First-principles data

## strontium metasilicate (space group No. 167)
r2SCAN shifted to the HSE06 gap results
direct absorption onset at α = 1 μm⁻¹: 7.00 eV
calculated optical absorption onset relative to E_g: 0.81 eV
direct absorption onset at α = 10 μm⁻¹: 7.69 eV
direct absorption coefficient at 589 nm: 0.00 per μm
η_max of an ideal 0.5 μm thick solar cell (direct transitions only): 0.0 %

## sodium yttrium oxide (space group No. 15)
r2SCAN shifted to the HSE06 gap results
direct absorption onset at α = 1 μm⁻¹: 5.98 eV
calculated optical absorption onset relative to E_g: 0.02 eV
direct absorption onset at α = 10 μm⁻¹: 6.33 eV
direct absorption coefficient at 589 nm: 0.00 per μm
η_max of an ideal 0.5 μm thick solar cell (direct transitions only): 0.0 %

## RbCaBiI6 (space group P312)
r2SCAN+rVV10 shifted to the HSE06 gap results
direct absorption onset at α = 1 μm⁻¹: 3.59 eV
calculated optical absorption onset relative to E_g: 0.02 eV
direct absorption onset at α = 10 μm⁻¹: 3.74 eV
direct absorption coefficient at 589 nm: 0.00 per μm
η_max of an ideal 0.5 μm thick solar cell (direct transitions only): 0.9 %

## Ni6OF11 (space group Cm)
r2SCAN+U shifted to the HSE06 gap results
direct absorption onset at α = 1 μm⁻¹: 3.45 eV
calculated optical absorption onset relative to E_g: 0.53 eV
direct absorption onset at α = 10 μm⁻¹: 3.58 eV
direct absorption coefficient at 589 nm: 0.00 per μm
η_max of an ideal 0.5 μm thick solar cell (direct transitions only): 1.3 %

## CoInO6Sr3 (space group No. 167)
r2SCAN+U shifted to the HSE06 gap results
direct absorption onset at α = 1 μm⁻¹: 4.62 eV
calculated optical absorption onset relative to E_g: 0.27 eV
direct absorption onset at α = 10 μm⁻¹: 4.90 eV
direct absorption coefficient at 589 nm: 0.00 per μm
η_max of an ideal 0.5 μm thick solar cell (direct transitions only): 0.0 %

## CaF4Mn (space group No. 140)
r2SCAN+U shifted to the HSE06 gap results
direct absorption onset at α = 1 μm⁻¹: 7.05 eV
calculated optical absorption onset relative to E_g: 1.37 eV
direct absorption onset at α = 10 μm⁻¹: 7.12 eV
direct absorption coefficient at 589 nm: 0.00 per μm
η_max of an ideal 0.5 μm thick solar cell (direct transitions only): 0.0 %

## C6H2NF5 (space group No. 9)
r2SCAN+rVV10 shifted to the HSE06 gap results
direct absorption onset at α = 1 μm⁻¹: 5.09 eV
calculated optical absorption onset relative to E_g: 1.24 eV
direct absorption onset at α = 10 μm⁻¹: 5.15 eV
direct absorption coefficient at 589 nm: 0.00 per μm
η_max of an ideal 0.5 μm thick solar cell (direct transitions only): 0.0 %

## Na2SrCeO4 (space group P2/m)
r2SCAN shifted to the HSE06 gap results
direct absorption onset at α = 1 μm⁻¹: 4.40 eV
calculated optical absorption onset relative to E_g: 0.29 eV
direct absorption onset at α = 10 μm⁻¹: 4.83 eV
direct absorption coefficient at 589 nm: 0.00 per μm
η_max of an ideal 0.5 μm thick solar cell (direct transitions only): 0.0 %

## B4F2O5 (space group No. 12)
r2SCAN+rVV10 shifted to the HSE06 gap results
direct absorption onset at α = 1 μm⁻¹: 7.32 eV
calculated optical absorption onset relative to E_g: 0.13 eV
direct absorption onset at α = 10 μm⁻¹: 8.43 eV
direct absorption coefficient at 589 nm: 0.00 per μm
η_max of an ideal 0.5 μm thick solar cell (direct transitions only): 0.0 %

## barium tellurite (space group No. 4)
r2SCAN shifted to the HSE06 gap results
direct absorption onset at α = 1 μm⁻¹: 5.09 eV
calculated optical absorption onset relative to E_g: 0.12 eV
direct absorption onset at α = 10 μm⁻¹: 5.17 eV
direct absorption coefficient at 589 nm: 0.00 per μm
η_max of an ideal 0.5 μm thick solar cell (direct transitions only): 0.0 %

## Ho2(C2O4)(HPO3)2·4H2O (space group P-1)
r2SCAN shifted to the HSE06 gap results
remark: 4f levels left out
direct absorption onset at α = 1 μm⁻¹: 5.69 eV
calculated optical absorption onset relative to E_g: 0.08 eV
direct absorption onset at α = 10 μm⁻¹: 6.44 eV
direct absorption coefficient at 589 nm: 0.00 per μm
η_max of an ideal 0.5 μm thick solar cell (direct transitions only): 0.0 %

## CrF5K2 (space group No. 15)
r2SCAN+U shifted to the HSE06 gap results
direct absorption onset at α = 1 μm⁻¹: 6.92 eV
calculated optical absorption onset relative to E_g: 1.63 eV
direct absorption onset at α = 10 μm⁻¹: 8.03 eV
direct absorption coefficient at 589 nm: 0.00 per μm
η_max of an ideal 0.5 μm thick solar cell (direct transitions only): 0.0 %

## Cd4SF6 (space group P42/nmc)
r2SCAN shifted to the HSE06 gap results
direct absorption onset at α = 1 μm⁻¹: 3.42 eV
calculated optical absorption onset relative to E_g: 0.04 eV
direct absorption onset at α = 10 μm⁻¹: 5.38 eV
direct absorption coefficient at 589 nm: 0.00 per μm
η_max of an ideal 0.5 μm thick solar cell (direct transitions only): 1.5 %

## Ba4O10Sn3 (space group No. 64)
r2SCAN shifted to the HSE06 gap results
direct absorption onset at α = 1 μm⁻¹: 4.89 eV
calculated optical absorption onset relative to E_g: 0.24 eV
direct absorption onset at α = 10 μm⁻¹: 5.61 eV
direct absorption coefficient at 589 nm: 0.00 per μm
η_max of an ideal 0.5 μm thick solar cell (direct transitions only): 0.0 %

## MgPdTeO6 (space group P-31c)
r2SCAN shifted to the HSE06 gap results
direct absorption onset at α = 1 μm⁻¹: 3.59 eV
calculated optical absorption onset relative to E_g: 0.14 eV
direct absorption onset at α = 10 μm⁻¹: 3.87 eV
direct absorption coefficient at 589 nm: 0.00 per μm
η_max of an ideal 0.5 μm thick solar cell (direct transitions only): 1.0 %

## BeO4Zn3 (space group No. 121)
r2SCAN shifted to the HSE06 gap results
direct absorption onset at α = 1 μm⁻¹: 3.41 eV
calculated optical absorption onset relative to E_g: 0.02 eV
direct absorption onset at α = 10 μm⁻¹: 4.16 eV
direct absorption coefficient at 589 nm: 0.00 per μm
η_max of an ideal 0.5 μm thick solar cell (direct transitions only): 1.6 %

## calcium dihydroxide (space group No. 164)
r2SCAN+rVV10 shifted to the HSE06 gap results
direct absorption onset at α = 1 μm⁻¹: 6.14 eV
calculated optical absorption onset relative to E_g: 0.01 eV
direct absorption onset at α = 10 μm⁻¹: 7.03 eV
direct absorption coefficient at 589 nm: 0.00 per μm
η_max of an ideal 0.5 μm thick solar cell (direct transitions only): 0.0 %

## C2H6FeO6 (space group No. 14)
r2SCAN+U+rVV10 shifted to the HSE06 gap results
direct absorption onset at α = 1 μm⁻¹: 4.04 eV
calculated optical absorption onset relative to E_g: 0.44 eV
direct absorption onset at α = 10 μm⁻¹: 6.50 eV
direct absorption coefficient at 589 nm: 0.00 per μm
η_max of an ideal 0.5 μm thick solar cell (direct transitions only): 0.1 %

## F6NaPuTl (space group No. 163)
r2SCAN shifted to the HSE06 gap results
direct absorption onset at α = 1 μm⁻¹: 5.12 eV
calculated optical absorption onset relative to E_g: 1.33 eV
direct absorption onset at α = 10 μm⁻¹: 7.36 eV
direct absorption coefficient at 589 nm: 0.00 per μm
η_max of an ideal 0.5 μm thick solar cell (direct transitions only): 0.1 %

## Cl3NaTl (space group No. 146)
r2SCAN+rVV10 shifted to the HSE06 gap results
direct absorption onset at α = 1 μm⁻¹: 2.89 eV
calculated optical absorption onset relative to E_g: 0.10 eV
direct absorption onset at α = 10 μm⁻¹: 2.93 eV
direct absorption coefficient at 589 nm: 0.00 per μm
η_max of an ideal 0.5 μm thick solar cell (direct transitions only): 4.1 %

## Ce2CoK2O6 (space group No. 12)
r2SCAN+U shifted to the HSE06 gap results
direct absorption onset at α = 1 μm⁻¹: 3.68 eV
calculated optical absorption onset relative to E_g: 0.18 eV
direct absorption onset at α = 10 μm⁻¹: 4.36 eV
direct absorption coefficient at 589 nm: 0.00 per μm
η_max of an ideal 0.5 μm thick solar cell (direct transitions only): 0.5 %

## O5Sn2W (space group No. 14)
r2SCAN+rVV10 shifted to the HSE06 gap results
direct absorption onset at α = 1 μm⁻¹: 2.95 eV
calculated optical absorption onset relative to E_g: 0.09 eV
direct absorption onset at α = 10 μm⁻¹: 3.25 eV
direct absorption coefficient at 589 nm: 0.00 per μm
η_max of an ideal 0.5 μm thick solar cell (direct transitions only): 5.1 %

## O4Sr2V (space group No. 14)
r2SCAN+U shifted to the HSE06 gap results
direct absorption onset at α = 1 μm⁻¹: 2.82 eV
calculated optical absorption onset relative to E_g: 0.01 eV
direct absorption onset at α = 10 μm⁻¹: 5.81 eV
direct absorption coefficient at 589 nm: 0.00 per μm
η_max of an ideal 0.5 μm thick solar cell (direct transitions only): 3.3 %

## paratellurite (tellurium(IV) oxide)
r2SCAN shifted to the HSE06 gap results
direct absorption onset at α = 1 μm⁻¹: 4.22 eV
calculated optical absorption onset relative to E_g: 0.06 eV
direct absorption onset at α = 10 μm⁻¹: 4.51 eV
direct absorption coefficient at 589 nm: 0.00 per μm
η_max of an ideal 0.5 μm thick solar cell (direct transitions only): 0.0 %

## LiBF4·H2O (space group No. 52)
r2SCAN shifted to the HSE06 gap results
direct absorption onset at α = 1 μm⁻¹: 9.66 eV
calculated optical absorption onset relative to E_g: 0.24 eV
direct absorption onset at α = 10 μm⁻¹: 11.19 eV
direct absorption coefficient at 589 nm: 0.00 per μm
η_max of an ideal 0.5 μm thick solar cell (direct transitions only): 0.0 %

## C13H21NO4S (space group No. 5)
r2SCAN+rVV10 shifted to the HSE06 gap results
direct absorption onset at α = 1 μm⁻¹: 6.89 eV
calculated optical absorption onset relative to E_g: 0.35 eV
direct absorption onset at α = 10 μm⁻¹: 8.31 eV
direct absorption coefficient at 589 nm: 0.00 per μm
η_max of an ideal 0.5 μm thick solar cell (direct transitions only): 0.0 %

## KNaNbOF5 (space group Pna21)
r2SCAN shifted to the HSE06 gap results
direct absorption onset at α = 1 μm⁻¹: 6.54 eV
calculated optical absorption onset relative to E_g: 0.01 eV
direct absorption onset at α = 10 μm⁻¹: 7.59 eV
direct absorption coefficient at 589 nm: 0.00 per μm
η_max of an ideal 0.5 μm thick solar cell (direct transitions only): 0.0 %

## potassium diuranate (space group No. 14)
r2SCAN shifted to the HSE06 gap results
direct absorption onset at α = 1 μm⁻¹: 3.85 eV
calculated optical absorption onset relative to E_g: 0.24 eV
direct absorption onset at α = 10 μm⁻¹: 4.22 eV
direct absorption coefficient at 589 nm: 0.00 per μm
η_max of an ideal 0.5 μm thick solar cell (direct transitions only): 0.3 %

## CdMg2O4Zn (space group No. 121)
r2SCAN shifted to the HSE06 gap results
direct absorption onset at α = 1 μm⁻¹: 3.00 eV
calculated optical absorption onset relative to E_g: 0.01 eV
direct absorption onset at α = 10 μm⁻¹: 3.77 eV
direct absorption coefficient at 589 nm: 0.00 per μm
η_max of an ideal 0.5 μm thick solar cell (direct transitions only): 4.5 %

## K2TlBiCl6 (space group R3)
r2SCAN+rVV10 shifted to the HSE06 gap results
direct absorption onset at α = 1 μm⁻¹: 3.93 eV
calculated optical absorption onset relative to E_g: 0.01 eV
direct absorption onset at α = 10 μm⁻¹: 4.25 eV
direct absorption coefficient at 589 nm: 0.00 per μm
η_max of an ideal 0.5 μm thick solar cell (direct transitions only): 0.1 %

## Ba2SrO3 (space group P-3m1)
r2SCAN shifted to the HSE06 gap results
direct absorption onset at α = 1 μm⁻¹: 3.83 eV
calculated optical absorption onset relative to E_g: 0.10 eV
direct absorption onset at α = 10 μm⁻¹: 5.26 eV
direct absorption coefficient at 589 nm: 0.00 per μm
η_max of an ideal 0.5 μm thick solar cell (direct transitions only): 0.2 %

## CsO6PaU (space group No. 74)
r2SCAN shifted to the HSE06 gap+SOC results
direct absorption onset at α = 1 μm⁻¹: 3.63 eV
calculated optical absorption onset relative to E_g: 0.08 eV
direct absorption onset at α = 10 μm⁻¹: 4.49 eV
direct absorption coefficient at 589 nm: 0.00 per μm
η_max of an ideal 0.5 μm thick solar cell (direct transitions only): 0.8 %